Calculated properties

A defect pair of C-site P and Si-site Mg in 4H-silicon carbide (4H polytype, charge +1, spin 1, on the quasi-cubic site of C and the quasi-cubic site of Si, about Cs symmetry, nucleus: Si with 4 C at 1.86 to 1.92 Å, 1.89 Å from the atom with the most spin, mean of 2 alike) was studied in r²SCAN on HSE06 geometries (remark: the isotropic part lacks core polarization), where its ²⁹Si a_iso equals 12.1 MHz and its ²⁹Si anisotropic HFCC A_aniso (A∥ = A_iso + 2A_aniso) equals -0.82 MHz.